Simulation summary

Ba₃Ni₂Ga₉ in Immm, No. 71 by DFT-r2SCAN => avg. Bader charge (Ba) 1.15 e, avg. Bader charge (Ni) -0.43 e, avg. Bader charge (Ga) -0.29 e
Ba12Sb5P2 in C2/m by r2SCAN+rVV10 => avg. Bader charge (Ba) 1.19 e, avg. Bader charge (Sb) -2.04 e, avg. Bader charge (P) -1.92 e
Sc₆RhZn₅ in Cmmm, No. 65 by DFT-r2SCAN => avg. Bader charge (Sc) 1.47 e, avg. Bader charge (Rh) -2.19 e, avg. Bader charge (Zn) -1.33 e
Ca₂GaBiSb in Pmmn, No. 59 by r2SCAN+rVV10 => avg. Bader charge (Ca) 1.39 e, avg. Bader charge (Ga) -0.54 e, avg. Bader charge (Bi) -0.81 e, avg. Bader charge (Sb) -1.43 e